DFT results

Nb3Te2 (C2/m) | r2SCAN+rVV10 | bulk modulus B0: 102 GPa
AgBiPbTe3 (P3m1) | r2SCAN+rVV10 | bulk modulus B0: 48 GPa
Er3InS6 (Cmc2_1) | r2SCAN | bulk modulus B0: 71 GPa
MnFeSiO5 (Pnnm) | r2SCAN+U | bulk modulus B0: 119 GPa
Cu2YZn9 (I4_1/amd) | PBEsol | bulk modulus B0: 108 GPa
As2CaNi2 (I4/mmm) | r2SCAN+rVV10 | bulk modulus B0: 98 GPa
FeO6Sr2U (P2_1/c) | r2SCAN+U | bulk modulus B0: 119 GPa
Bi4Pt3Te2 (P2_1) | r2SCAN+rVV10 | bulk modulus B0: 99 GPa